DFT results

single antimony adatom at a close-packed step of Pt(100)
functional: transition-state theory on RPBE with r2SCAN+rVV10's prefactor
remark: the same calculation in r2SCAN+rVV10 missed its lab check on barriers
Γ$_{edge}$ per path for hops along the step foot at 25 °C: 280 s⁻¹
Γ$_{edge}$ per path for hops along the step foot at 100 °C: 29000 s⁻¹
Γ$_{edge}$ per path for hops along the step foot at 250 °C: 5.7e+06 s⁻¹
Γ$_{edge}$ per path for hops along the step foot at 400 °C: 1.1e+08 s⁻¹

aqueous cleavage of the Si-Ge bond of SiH-Ge at a corner of a ten-atom cage cut from silicon and capped with H, as on a (111) face, with Si elsewhere (a cluster model of SiGe) by water, associative pathway in pure water, 3 extra explicit H2O
functional: r2SCAN-D4/SMD//B3LYP-D4
remark: this method missed its lab check; no saddle was found, so a constrained structure stands in for it
Gibbs free energy of TS2 (Si–Ge bond cleavage) relative to the separated reactants at 25 °C: 119.5 kJ/mol

aluminum trifluoride (AlF$_{3}$), primary Al recoil, α-AlF$_{3}$ structure, struck atom bonded to 6 F, 176-atom cell, T = 0 K, recoil along [-0.28 1 -0.72 -0.28] (four-index hexagonal axes), 24° off the nearest bond vector, passing 0.8 Å from the F atom 1.6 Å ahead, one 74 eV recoil run
functional: HSE06 on r2SCAN geometries
remark: not checked against measurements
stored defect energy after relaxation: 12.62 eV

α-aluminium oxide (R$\bar{3}$c), interstitial silver (Ag$_\text{i}$), charge 0, spin 1/2, about C3 symmetry, nucleus: Ag with 2 Al at 2.17 to 2.41 Å and 6 O at 2.22 to 2.27 Å, part of the defect, 2.17 Å from the atom with the most spin
functional: DD-PBE0 on HSE06 geometries
remark: this charge is never the stable one
N↑ − N↓ in the atom's Voronoi cell: 0.185 electrons

amorphous 2:1:3 indium-gallium-zinc oxide, In atom (neighbours O at 2.09, 2.13, 2.22, 2.26 and 2.33 Å; H at 1.92 Å; nearest metal Zn at 2.92 Å; 1.92 Å from the defect) at interstitial H (charge -1; as H on metal; nearest metals In at 1.9 Å, In at 2.0 Å, In at 3.0 Å, Zn at 3.5 Å and Zn at 3.6 Å)
functional: HSE06 ΔSCF on r2SCAN geometries
remark: not checked against measurements; a learned potential made the glass; usually not the lowest form at this charge; includes a lasting rearrangement of the glass; without the cell's charged background, about 0.2 eV higher per unit of positive charge
In 3d core-level binding energy shift relative to the In average in the defect-free film: -0.17 eV

reactant adduct in the vapor-phase ligand-exchange step In(CH$_{3}$)F$_{2}$ + Al(CH$_{3}$)$_{3}$ → In(CH$_{3}$)$_{2}$F + Al(CH$_{3}$)$_{2}$F, calculated as a singlet
functional: ωB97X-D3(BJ)
S − S(separated reactants) at 298 K and 1 bar: -181.1 J/(mol K)
d(In–Al) of the additional bond between the reactants: 2.65 Å
In-Al Mayer bond order (extra bond between the reactants): 0.21
d(C–Al) of the additional bond between the reactants: 2.22 Å
C-Al Mayer bond order (extra bond between the reactants): 0.54
net Hirshfeld charge on the first reactant moiety: -0.08 e

wurtzite AlN co-doped with Be (12.5% of cation sites) and Sn (12.5% of cation sites), stress-free, single Al$_{36}$Be$_{6}$Sn$_{6}$N$_{48}$ special quasirandom structure, collective polarization reversal through the hexagonal-BN-like intermediate
functional: r2SCAN+rVV10
volume per cation site (TS): 20.27 Å3
c/a ratio at the transition state: 1.324
theoretical E$_{gap}$ (at the transition state): 1.84 eV

Si(CH3)3(OCH(CH2N(CH3)2)(CH3)) adsorbed on Cu(111)
functional: detailed balance with unit sticking on rev-vdW-DF2
remark: this method missed its lab check on binding energies
log10 of the thermal desorption rate constant k$_{des}$ in s⁻¹ at 200 °C: 9.3
log10 of the thermal desorption rate constant k$_{des}$ in s⁻¹ at 300 °C: 10.9
log10 of the thermal desorption rate constant k$_{des}$ in s⁻¹ at 400 °C: 11.9

amorphous 4:1:1 indium-gallium-zinc oxide, O atom (bonded to 2 In and 1 Ga; 3.20 Å from the defect) at an O vacancy with one H 3.5 Å away (charge -1; as H on metal; the missing O was bonded to 2 In and 1 Ga; the metals nearest to the vacant site are In at 1.7 Å, In at 1.8 Å, In at 2.1 Å, In at 3.0 Å and In at 3.6 Å)
functional: LAK on r2SCAN geometries
remark: such values missed their lab check; a learned potential made the glass; it may ionize in a larger cell; metals trap two of the electrons, and in HSE06 such forms are almost never as stable as charge +1
¹⁷O quadrupolar coupling constant C_Q: 4.24 MHz

amorphous Si2N2O with 1.7 NH2, 3.4 OH and 3.4 NH per nm², after adsorbing 6.8 HF per nm², 1.18 nm² cell
functional: r2SCAN+rVV10
remark: a rebuilt layer, which a real surface needn't reach; one patch of a glass that a learned potential made; the starting surface has a lower form
number of back bonds broken in the simulation cell: 12

zinc-blende indium(III) phosphide, rhodium replacing indium (RhIn), N↑ − N↓ equivalent to 2 μB at q = 0 and 3 μB at q = -1
functional: r2SCAN + one-dimensional multiphonon theory with HSE06 coupling
remark: the spin is unsure; such values missed their lab check badly, and real capture can be far faster
σ$_{n}$ (direct multiphonon, 300 K, q = 0): 1e-17 cm²

amorphous 1:3:2 indium-gallium-zinc oxide, Zn atom (neighbours O at 1.97, 2.00 and 2.01 Å; nearest metal Ga at 2.65 Å; 1.93 Å from the defect) at an O vacancy with one H 4.2 Å away (charge 0; as H on metal; the missing O was bonded to 2 In and 1 Ga; the metals nearest to the vacant site are Ga at 1.9 Å, Zn at 1.9 Å, Zn at 2.3 Å, In at 3.1 Å and Ga at 3.8 Å)
functional: LAK on r2SCAN geometries
remark: not checked against measurements; a learned potential made the glass; the isotropic part lacks core polarization; this form is never the stable one in HSE06
isotropic HFCC of ⁶⁷Zn: 224 MHz
⁶⁷Zn hyperfine principal value (smallest in magnitude): 214 MHz
intermediate-magnitude ⁶⁷Zn A-tensor principal component: 217 MHz
principal ⁶⁷Zn hyperfine coupling constant of largest magnitude: 241 MHz

SiH$_{2}$Cl$_{2}$ coadsorbed with a pre-existing CH$_{3}$CH(CH$_{3}$)O adlayer (4.4 per nm²) on Si-terminated C54-TiSi$_{2}$(111), 1.36 nm² surface supercell
functional: r2SCAN+rVV10//rev-vdW-DF2
remark: the same calculation in rev-vdW-DF2 missed its lab check on clean surfaces; the surface itself rearranges; the layer rearranges into a lower form than its reference; an adsorbed state may be short-lived; the search may have missed a lower arrangement of the layer
binding energy to the surface (negative if bound): -0.26 eV

dissociation of adsorbed SiHCl$_{3}$ into SiHCl$_{2}$* and Cl* on Si-terminated WSi$_{2}$(112) (tetragonal phase) bearing 9.6 CO per nm², 1.24 nm² surface supercell
functional: harmonic transition-state theory on rev-vdW-DF2
remark: this method missed its lab check on clean surfaces' barriers; the surface itself rearranges; the layer rearranges into a lower form than its reference; the layer has a lower arrangement that the search missed; counts from the reactant's rearranged layer; the top may be too high, as its layer is in a higher form than the reactant's; the search may have missed a lower arrangement of the layer; may include a further rebuilding of the surface; the layer is metastable
lg(k$_{fwd}$/s⁻¹) at 200 °C: -0.5
lg(k$_{fwd}$/s⁻¹) at 300 °C: 1.7
lg(k$_{fwd}$/s⁻¹) at 400 °C: 3.2

regular Si–O bond in the interfacial region of HfSiO$_{4}$ on Si(001), 0.1 Å into the Si from interface 1, the upper (001) face of Si against HfSiO4, total charge 0, reaction: among the atoms of Si-O + H2O, a step that breaks O-H and forms Si-O and O-H
functional: RPBE
remark: one path at one site in one model; not checked against measurements
energy of the reaction-path starting point relative to the neutral site and H$_{2}$O at infinite separation: 0.66 eV
final-state energy relative to the isolated neutral site and gas-phase H$_{2}$O: 1.75 eV

bare (110)-oriented In$_{0.5}$Ga$_{0.5}$As surface, recoil ejection of In from the surface, velocity given to the In atom at 50° from the outward normal, random unshadowed azimuth, In-As bonds to the surface: 3, 0.71 Å beneath the highest atom, 1.46 nm² cell, T = 0 K
functional: r2SCAN molecular dynamics
remark: not checked against measurements
outward kinetic energy of escaped indium (estimated, 11.23 eV recoil): 0.55 eV
outward kinetic energy of escaped indium (estimated, 12.06 eV recoil): 0.75 eV

reaction Ir(acac)(CO)2* → Ir(acac)(CO)* + CO* on Ir(111) precovered with 5.6 CO per nm², 1.61 nm² cell, acac: acetylacetonate
functional: r2SCAN+rVV10//rev-vdW-DF2
remark: the same calculation in rev-vdW-DF2 missed its lab check on clean surfaces' barriers
activation energy from the adsorbed reactant: 0.64 eV
E$_{a}$,app (from the gas-phase reactant): -2.03 eV
difference in gas-referenced transition-state energy between the covered and clean surfaces (covered − clean): 1.18 eV

second transition state in the aqueous oxidation of the Si-As bond of SiH2(OH)-AsH2 (a cluster model of arsenic-doped silicon) by peracetic acid with HF, 3 further explicit waters, etchant at 1 mol/L, its parts already together, multistep oxidation; at this point: As-O forms, Si-As breaks, O-O breaks and 2 H transfers
functional: B3LYP-D4/C-PCM
Si–As_LG distance (LG: leaving group): 2.475 Å
magnitude of the unstable-mode frequency: 372 cm-1

transition state of the gas-phase protolysis Rh(C2H4)2Cp + PH3 → Rh(C2H4)2(PH2) + CpH, on the S = 0 spin surface
functional: ωB97X-D3(BJ)
Rh···C separation in the bond undergoing cleavage: 2.33 Å
Mayer bond index of the breaking Rh···C bond: 0.57
H···P separation in the bond undergoing cleavage: 1.78 Å
Mayer bond index of the breaking H···P bond: 0.41
incipient Rh–P bond distance: 2.29 Å
Mayer bond order (MBO) of the Rh–P bond being formed: 0.85

elemental silicon-I, manganese–gallium complex (Mn$_\text{i}$–Ga$_\text{Si}$), charge +1, spin 5/2, about C3v symmetry, nucleus: Si with 4 Si at 2.34 to 2.42 Å and 1 Mn at 2.52 Å, 2.52 Å from the atom with the most spin, mean of 3 alike
functional: DD-PBE0 on HSE06 geometries
N↑ − N↓ in the atom's Voronoi cell: 0.065 electrons

*Ru(CH$_{3}$)Cl(CO)$_{3}$ + *H → *RuCl(CO)$_{3}$ + *CH$_{4}$ on the mixed Al/Ru-terminated RuAl(110) surface
functional: RPBE//rev-vdW-DF2
remark: this method puts whole depositions too far uphill
reaction energy E$_{rxn}$, non-interacting separate adsorbates: -0.09 eV

pristine aluminum (111) substrate, surface Al atom (bonded to 8 Al, and to Sn of the adsorbate; 0.1 Å above the adsorbate-free surface's top heavy atom; one of 2 alike) beside reacted Sn(NMe2)4 (split into C6H18N3Sn (on Al) and C2H6N (on Al)), coverage 0.91 × 10¹⁴ cm⁻²
functional: RPBE ΔSCF on r2SCAN+rVV10 geometries
remark: its lab check passed, but had no case like this; other products may be lower
E$_{B}$(Al 2p3/2) (E$_{F}$ = 0, calibrated to one experimental line): 72.56 eV
XPS chemical shift of Al 2p3/2 from the substrate component: -0.08 eV

cubic indium sesquioxide, arsenic replacing oxygen (AsO), q = +3, off-site relaxation to a geometry resembling As_i + neighboring vacancy, w/o free-carrier scattering
functional: HSE06 (partly with r2SCAN force constants) + T-matrix and Boltzmann transport
remark: the same calculation in r2SCAN missed its lab check on dopants that give free carriers; the defect's scattering is probably a little low
300 K lattice thermal conductivity at a defect density of 1E17 cm-3: 12.7 W m⁻¹ K⁻¹
phononic thermal conductivity at room temperature with 1 × 10¹⁸ defects per cubic centimeter: 12.6 W m⁻¹ K⁻¹
κ$_{lat}$(300 K) at a defect concentration of 1×10¹⁹ cm⁻³: 11.2 W m⁻¹ K⁻¹
κ$_{ph}$ (T = 300 K, N$_{def}$ = 1 × 10²⁰ cm⁻³): 7.19 W m⁻¹ K⁻¹

rutile stannic oxide (P4$_{2}$/mnm), zinc replacing tin (ZnSn), charge 0, spin 1, about C2v symmetry, nucleus: O with 2 Sn at 2.14 to 2.16 Å and 1 Zn at 2.32 Å, with the most spin, mean of 2 alike
functional: HSE06
remark: a lower, rearranged state exists
isotropic hyperfine parameter a for ¹⁷O: -25.3 MHz
electron–nuclear dipolar coupling constant T for ¹⁷O (A∥ = A$_{iso}$ + 2T): -66.9 MHz
¹⁷O quadrupole coupling constant: -14.1 MHz
quadrupolar asymmetry parameter η$_{Q}$: 0.41
N↑ − N↓ in the atom's Voronoi cell: 0.924 electrons
l = 0 projected spin population in the atom's PAW sphere: 0.013 electrons